Simulation summary

| crystal | symmetry | theory | remark | energy of mixing from Pb2SSe and Pb2TeSe in the Cm structure [meV/atom] |
|---|---|---|---|---|
| Pb6Te2SSe3 | Cm | WC | doubtful: it includes the strain energy of another functional's geometry | 11.75 |